First-principles data

- isolated neutral Cl–Mn atom pair, most stable electronic state found, plus sign indicates excess positive charge on the Mn side: scalar-relativistic r²SCAN dipole moment with the atoms 0.5 Å apart 4.46 D, dipole moment with the atoms 0.6 Å apart 4.08 D, dipole moment with the atoms 0.7 Å apart 3.18 D, dipole moment with the atoms 0.8 Å apart 2.60 D, dipole moment with the atoms 0.9 Å apart 1.97 D, dipole moment with the atoms 1 Å apart 0.15 D
- Pca2_1 HfO₂ (111) slab in vacuum (5 cation layers), ε_biaxial = +1.5%, bare slab, polar axis ∥ [001]: PBEsol on r²SCAN+rVV10 geometries (remark: not checked against measurements) E_rel of the parent bulk at equal strain (ref. unstrained bulk m-phase, P21/c) 76.9 meV per cation, vacuum level of the positively polarized surface relative to the negatively polarized surface -1.65 eV
- otherwise H-covered (0001̄) surface of 4H-SiC, reaction CH3* → CH2* + H* (decomposition of an adsorbed fragment; the group's H moves to a surface C atom that is two bonds from its site) at two neighbouring top atoms (C-CH3 and bare C), in-plane supercell area 0.98 nm²: RPBE//r²SCAN+rVV10 (remark: not checked against measurements) energy of reaction -0.13 eV
- lone tungsten adatom on a pseudomorphic Ag monolayer film on Mo(110): transition-state theory on r²SCAN+rVV10 (remark: not checked against measurements; the clean slab's structure differs between functionals; the added element's arrangement is assumed; the prefactor is assumed, and may be tenfold off) exchange rate per path with a surface atom at 25 °C 0.26 s⁻¹, exchange rate per path with a surface atom at 100 °C 97 s⁻¹, exchange rate per path with a surface atom at 250 °C 84000 s⁻¹, exchange rate per path with a surface atom at 400 °C 3.6e+06 s⁻¹
- low-density amorphous structure of InGaZnO₄ at 5.53 grams per cubic centimetre, Ga atom (bonded to 4 O; 2.50 Å from the defect) at interstitial H (charge +1; as a hydroxyl; nearest metals Zn at 2.3 Å, Ga at 2.5 Å, In at 2.6 Å, Zn at 2.8 Å and In at 2.9 Å): HSE06 on r²SCAN geometries (remark: such values missed their lab check; a learned potential made the glass) nuclear quadrupole coupling constant C_Q of ⁷¹Ga 7.3 MHz
- quartz (SiO₂) (P3₂21), pair made of an As-for-Si substitution and a P-for-Si substitution, charge -1, spin 1/2, about C1 symmetry, nucleus: O with 2 Si at 1.61 to 1.64 Å, 3.19 Å from the atom with the most spin: DD-PBE0 on HSE06 geometries (remark: this charge is never the stable one) isotropic ¹⁷O hyperfine constant A_iso -9.44 MHz, ¹⁷O axial hyperfine parameter b with A∥ = a + 2b -3.51 MHz, ¹⁷O quadrupole coupling constant -5.51 MHz, spin density integrated over the atom's Voronoi cell 0.037 electrons
- nitrided SiO2 on Si(001), added F atom (bonded to 1 Si at 1.60 Å; 0.1 Å into the amorphous SiO2 from the interface) at a Si dangling bond (backed by three Si) with added F (charge 0; 0.6 Å into the Si from the interface) in a stack: HSE06 ΔSCF (remark: atoms' shifts narrowly missed their lab check; one small model of the interface) F 1s core-level binding energy referenced to the Si VBM, calibrated against one measured line 684.92 eV
- PH₃ adsorbed at the bare (100) facet of TiN, coverage 0.86 × 10¹⁴ cm⁻², molecular state: r²SCAN+rVV10 (remark: this method missed its lab check; the program warned about an electronic state) adsorption energy (negative if bound) -0.68 eV
- missing O atom with N added, near the boundary of amorphous SiO₂ on amorphous InGaZnO₄ (model 2), at a depth of 1.7 Å in amorphous SiO₂ from interface 1: r²SCAN (remark: one site in one model; not checked against measurements) N binding energy at fixed charge state q = 0 (free-atom reference, positive = bound) 5.68 eV, binding energy of N relative to a free N atom (positive if bound), Fermi level at the CBM of amorphous InGaZnO₄ 5.68 eV
- isolated neutral As–Br atom pair, most stable electronic state found, E = 0 for the dissociated atoms: scalar-relativistic PBE0 (remark: not checked against measurements) E_int at R = 2 Å -1.913 eV, E_int at R = 2.2 Å -2.777 eV
- hydroxylated bixbyite In₂O₃ (111) slab, 3.4 bridging OH per nm², 2.3 OH per nm² replaced by Br, 1.78 nm² slab cell: rev-vdW-DF2//r²SCAN+rVV10 change in vacuum level on surface modification, aligned to the potential in the slab interior 1.19 eV
- gas-phase electron-impact dissociative ionization ZrF₄(NH₃) + e⁻ → F⁺ + ZrF₃(NH₃) + 2e⁻: PBE0-D3(BJ)//ωB97X-D3(BJ) (remark: not checked against measurements) thermochemical onset at 0 K 24.04 eV
- clean (0001) facet of Ru, tetrakis(dimethylamido)hafnium adsorbed on a full inhibitor layer of 3-hexyne (bound by hexyne → C6H9* + ½ H2; 3.2 per nm²), less one molecule per cell,, supercell area 1.57 nm², p_gas = 10 Pa: transition-state theory on optB88-vdW//r²SCAN+rVV10 (remark: not checked against measurements; a better pose may have been missed; with estimated vibrations) log10 θeq of the intact molecule at 250 °C, neglecting reactions -8.0
- a-Ga-Zn-O (cation ratio Ga:Zn = 2:1), O atom (neighbours Ga at 1.78 Å (which has 4 O), Zn at 1.91 Å (4 O), Zn at 1.93 Å (4 O); 2.27 Å from the defect) at an O vacancy holding one H (charge +1; as H on metal; the missing O was bonded to 2 Ga and 1 Zn; nearest metals Ga at 1.8 Å, Zn at 2.0 Å, Ga at 2.5 Å, Zn at 3.1 Å and Ga at 3.3 Å): LAK on r²SCAN geometries (remark: such values missed their lab check; a learned potential made the glass) ¹⁷O C_Q 4.67 MHz, EFG asymmetry parameter η 0.55
- ZnCl₂(100) (δ polymorph), reaction Zn(CH3CN)* + 2 Cl* → Zn vacancy + ZnCl2(CH3CN)(g) at a top Zn atom (originally bonded to 4 Cl), 1.82 nm² slab cell: r²SCAN+rVV10 (remark: not checked against measurements) energy to desorb the etch product 2.39 eV
- gaseous SnMe3(CH2tBu)⁺, doublet, cation of: trimethyl(neopentyl)tin: ωB97X-D3(BJ) Hirshfeld charge of the tin atom 0.64 e, q_Hirshfeld per Me ligand -0.01 e, Hirshfeld charge on the neopentyl ligand 0.39 e, Sn Hirshfeld spin population 0.18, spin population (Hirshfeld) of each Me ligand 0.03, Hirshfeld spin population on the neopentyl ligand 0.72
- Al(pentane-2,4-dionato)(CH₃) adsorbate on IrAl(110) with mixed Al/Ir termination, acac: acetylacetonate: r²SCAN+rVV10//rev-vdW-DF2 (remark: the same calculation in rev-vdW-DF2 missed its lab check) reaction energy to form it from solid aluminum and gaseous CH₄, H₂O and H₂ 2.10 eV
- reaction of MoO₂Cl₂(g) with 4 SiHCl₃(g) and 3 H₂(g) to give MoSi₂(s), 2 SiCl₃OH(g) and 8 HCl(g): RPBE//rev-vdW-DF2 (remark: this method missed its lab check, putting depositions too far uphill) electronic reaction energy ΔEr 2.25 eV, reaction free energy at 200 °C with each gas at 1 bar 1.13 eV, reaction free energy at 300 °C with each gas at 1 bar 0.86 eV, reaction free energy at 400 °C with each gas at 1 bar 0.59 eV
- aqueous cleavage of the Sn-O bond of Sn(OH)3-OGa(OH)2(H2O) (a cluster model of an oxide of In, Ga, Zn or Sn, such as IGZO or ITO) by H3PO4, 3 additional explicit water molecules, 1 M etchant, pathway in which the metal first binds the incoming group: LC-ωPBE-D3(BJ)/SMD//B3LYP-D4 (remark: this method missed its lab check; the change with temperature is unreliable; rough, as its top isn't a saddle; the metal has fewer neighbors than in many solids, so may react far more easily than its film; the metal may hold too few waters; ωB97M-V's barriers on metals are below measured ones; forms with a further bridge, which can be much lower, were left out) log10(k_Eyring/s⁻¹) per bond at 80 °C with 1 mol/L etchant 4.3, log10(k_Eyring/s⁻¹) per bond at 160 °C with 1 mol/L etchant 5.9
- gaseous CrBr2, name: chromium dibromide: r²SCAN-D4//ωB97X-D3(BJ) (remark: not checked against measurements; an electronic state is unsure) anion VDE 2.90 eV
- gaseous NFCl, name: chlorofluoronitrogen: ωB97X-D3(BJ) harmonic frequency 1 of 3 (lowest to highest) 441 1/cm, harmonic frequency 2 of 3 (lowest to highest) 778 1/cm, harmonic frequency 3 of 3 (lowest to highest) 1026 1/cm
- alpha-quartz GeO2 (P3121), vacancy of O next to interstitial H, charge 0, spin 1/2, about C1 symmetry, nucleus: O with 2 Ge at 1.74 to 1.79 Å, 4.25 Å from the atom with the most spin: PBEsol on HSE06 geometries (remark: this charge is never the stable one) isotropic ¹⁷O hyperfine constant A_iso -53.1 MHz, ¹⁷O axial hyperfine parameter b with A∥ = a + 2b -11.4 MHz, ¹⁷O quadrupole coupling constant -6.24 MHz, spin density integrated over the atom's Voronoi cell 0.070 electrons
- P at the coincidence interface of Cu(111) with N-terminated WC-type TaN(0001), one solute atom per 0.66 nm², matched at 4:3 surface cells, rotated by 30°, TaN strained by -0.6% and -0.6%: RPBE (remark: the same calculation in r2SCAN missed its lab check; an idealized interface, with no sites tried inside the TaN; the fracture surfaces are metastable) Rice-Wang change in work of separation per solute atom, solute on the TaN fracture surface (negative if embrittling) -0.61 eV
- oxidative attack of HO₂⁻ on the Si–Si bond of the Si(OH)₃–SiH₂OH cluster model of Si in water, 1 M etchant, +3 explicit H2O, multi-step oxidation: LC-ωPBE-D3(BJ)/SMD//B3LYP-D4 (remark: this method missed its lab check; rough, as its top isn't a saddle) Gibbs free energy of activation ΔG‡ at 25 °C for the greatest climb from the reactants or any previously reached minimum 47.3 kJ/mol, log10(k_Eyring/s⁻¹) per bond at 25 °C with 1 mol/L etchant 4.5